Calculated properties

Q: What does r2SCAN+rVV10 give for amorphous B50Si50 oxynitride with 8% N (remark: a learned potential made the glass)?
A: The high-frequency dielectric constant is 2.26 and the ε_static is 3.94.

Task: estimate the r2SCAN+rVV10 result for amorphous SiAlZrOxNy (Si:Al:Zr = 59:30:11, O:N = 66:34) (remark: a learned potential made the glass).
Answer: high-frequency dielectric constant 3.30 and ε_static 8.45

Task: estimate the r2SCAN+rVV10 result for amorphous Zr₀.₃₃Hf₀.₂₇Y₀.₂₁Ti₀.₁₉O₁.₈₉₅ (remark: a learned potential made the glass).
Answer: high-frequency dielectric constant 4.60 and ε_static 22.1

Q: What does r2SCAN+rVV10 give for amorphous HfSiZrOxNy (Hf:Si:Zr = 47:31:22, O:N = 67:33) (remark: a learned potential made the glass)?
A: The high-frequency dielectric constant is 4.73 and the ε_static is 18.3.

Task: estimate the r2SCAN+rVV10 result for amorphous Si₀.₄Al₀.₂₅Ge₀.₂₂B₀.₁₃O₁.₈₁ (remark: a learned potential made the glass; the cells have voids).
Answer: high-frequency dielectric constant 2.37 and ε_static 5.00

Q: What does r2SCAN+rVV10 give for amorphous Nb73Bi27 oxide (remark: a learned potential made the glass)?
A: The high-frequency dielectric constant is 4.69 and the ε_static is 28.7.

Task: estimate the r2SCAN+rVV10 result for amorphous B49H30N21 at 2.272 g/cm³ (remark: a learned potential made the glass).
Answer: high-frequency dielectric constant 5.96 and ε_static 10.3

Q: What does r2SCAN+rVV10 give for amorphous Sn₀.₆₂In₀.₂₆Zn₀.₁₂O₁.₇₅ (remark: a learned potential made the glass)?
A: The high-frequency dielectric constant is 4.32 and the ε_static is 14.4.